Calculated properties

Crystal; Symmetry; Method; Result; experiment
KMn₄As₃; P4/mmm; r²SCAN+rVV10; "density 4.67 g/cc; formation energy with respect to competing phases -26 meV/atom; E_coh per atom 3.54 eV per atom"; -
IrSnAs; Pmn21; r²SCAN+rVV10; "density 11.15 g/cc; formation energy with respect to competing phases 77 meV/atom; E_coh per atom 5.07 eV per atom"; -
PbCuAsO₄; P1̄; r2SCAN meta-GGA; "density 6.34 g/cc; formation energy with respect to competing phases 1 meV/atom; E_coh per atom 4.22 eV per atom"; -
Tl2MgSiSe4; Cm; r²SCAN+rVV10; "density 5.80 g/cc; E_coh per atom 3.52 eV per atom"; -
lead metaniobate; C2/c; r2SCAN meta-GGA; "density 6.83 g/cc; formation energy with respect to competing phases -16 meV/atom; E_coh per atom 6.24 eV per atom"; PbNb2O6 (phase not stated): density 6.6 g/cm³ (298 K)
KBaNbO₄; P4/nmm; r2SCAN meta-GGA; "density 5.01 g/cc; formation energy with respect to competing phases 11 meV/atom"; -
Y₆Th₉P₁₆; R3̄m; r2SCAN meta-GGA; "density 6.61 g/cc; E_coh per atom 6.00 eV per atom; density of states at the Fermi level 0.288 per eV per atom"; -
SrAg₂Tl; Cmcm; r2SCAN meta-GGA; "density 8.26 g/cc; E_coh per atom 2.62 eV per atom; density of states at the Fermi level 0.489 per eV per atom"; -
PdBe; P2₁3; r2SCAN meta-GGA; "density 8.33 g/cc; formation energy with respect to competing phases 121 meV/atom; E_coh per atom 4.40 eV per atom; density of states at the Fermi level 0.31 per eV per atom"; PdBe (Pm-3m): density 8.54 g/cm³ (X-ray density)
CsSrH₃; Pm3̄m; r2SCAN meta-GGA; "density 3.23 g/cc; E_coh per atom 2.38 eV per atom"; -
RbSm₂CuSe₄; Cmcm; r2SCAN meta-GGA; "density 5.78 g/cc; formation energy with respect to competing phases -25 meV/atom"; -
YScIr2; Fm-3m; r2SCAN meta-GGA; "density 11.77 g/cc; formation energy with respect to competing phases 61 meV/atom; E_coh per atom 6.53 eV per atom; density of states at the Fermi level 0.32 per eV per atom"; -
Sc2AlO; P63/mmc; r2SCAN meta-GGA; "density 3.53 g/cc; formation energy with respect to competing phases 105 meV/atom; E_coh per atom 5.39 eV per atom; density of states at the Fermi level 0.38 per eV per atom"; -
LiCuZn₂; P4/mmm; r2SCAN meta-GGA; "density 6.40 g/cc; formation energy with respect to competing phases 43 meV/atom; E_coh per atom 2.24 eV per atom; density of states at the Fermi level 0.23 per eV per atom"; -
HgTaS2; Pmc21; rev-vdW-DF2; "density 8.44 g/cc; density of states at the Fermi level 0.49 per eV per atom"; -
DyPd₂Ga; Fm3̄m; r2SCAN meta-GGA; "density 10.44 g/cc; formation energy with respect to competing phases 103 meV/atom; density of states at the Fermi level 0.48 per eV per atom"; -
Cs2AgBi; Cmcm; r²SCAN+rVV10; "density 5.69 g/cc; formation energy with respect to competing phases -7 meV/atom; E_coh per atom 2.25 eV per atom"; -
TiBeP; P-62m; r2SCAN meta-GGA; "density 4.05 g/cc; formation energy with respect to competing phases 153 meV/atom; E_coh per atom 4.69 eV per atom; density of states at the Fermi level 0.58 per eV per atom"; -
RbLi₂AcF₆; P4/mmm; r2SCAN meta-GGA; "density 5.79 g/cc; formation energy with respect to competing phases 16 meV/atom; E_coh per atom 4.94 eV per atom"; -
SbOF; P212121; r²SCAN+rVV10; "density 5.34 g/cc; formation energy with respect to competing phases 28 meV/atom; E_coh per atom 4.09 eV per atom"; -
HgPt₄Se₂S₃; C2/c; r²SCAN+rVV10; "density 10.15 g/cc; E_coh per atom 4.39 eV per atom"; -
chromium(II,III) oxide; I4₁/amd; r²SCAN+U; "density 5.02 g/cc; formation energy with respect to competing phases 81 meV/atom"; -
sodium hexafluorophosphate; P1; r²SCAN+rVV10; "density 2.36 g/cc; E_coh per atom 4.22 eV per atom"; NaPF6 (Fm-3m): density 2.369 g/cm³ (298 K)
La₃Cu₃Sb₄; I4̄3d; r2SCAN meta-GGA; "density 7.52 g/cc; formation energy with respect to competing phases -5 meV/atom; E_coh per atom 4.32 eV per atom"; -